Simulation summary

Compound; Symmetry; System; Functional; Remark; me* [m0]
cubic Cs3SO4F; P-43m; -; DFT (PBEsol); -; 0.45
Al7As5Sb2; I-4m2; -; AM05; -; 0.17
tetragonal ScK2Cl5; P4/mmm; -; r2SCAN meta-GGA; doubtful; 2.65
GaAlTe2; Pnma; -; r2SCAN meta-GGA; -; 0.40
orthorhombic InHg2KSe4; I222; -; HSE06 hybrid DFT; -; 0.27
rhombohedral IrAlF6; R-3; -; r2SCAN meta-GGA; -; 3.80
rhombohedral B7N2P4As; R3m; -; DFT (PBEsol); doubtful; 0.34
tetragonal HfGeN2O; I4mm; -; r2SCAN meta-GGA; -; 0.20
trigonal La2SeSHF; P3m1; periodic 1/1 multilayer; SCAN; -; 0.44
tetragonal ZrCu4Te4; I-42m; -; BEEF-vdW; -; 0.68
trigonal Nb2Li2Se3S; P3m1; -; r2SCAN meta-GGA; -; 0.56
orthorhombic SnMg4Se5; Immm; -; r2SCAN+rVV10; -; 0.31
monoclinic TiW2S5Te; Cm; -; r2SCAN+D3(BJ); doubtful: the gap is so narrow that the bands may be inverted; 1.43
monoclinic Sc2NiS4; C2/m; -; BEEF-vdW; "not the ground state; doubtful"; 6.21
monoclinic Bi3AuO6; P2/m; -; r2SCAN meta-GGA; doubtful: two programs disagree under PBEsol; 1.07
tetragonal CuRb5O2Te; P4/mmm; -; WC; -; 0.47
Ga2SiTe; I-42d; -; GLLB-SC; doubtful; 0.17
BaPdO3; C2/m; -; LMBJ; doubtful; 1.48
orthorhombic Sn2HfGeO8; Cmm2; -; DFT (PBEsol); -; 0.27
tetragonal GaInB2N4; I-42m; -; TASK; -; 0.29
triclinic Ga4Se3S5; P1; -; DFT-LDA; -; 0.28
tetragonal Au2BrI; P-421m; -; rVV10; -; 0.53
tetragonal Ca2LiAsO; P4/mmm; -; r2SCAN+D3(BJ); -; 0.22
orthorhombic AlGa3N2P2; Amm2; -; HISS; -; 0.21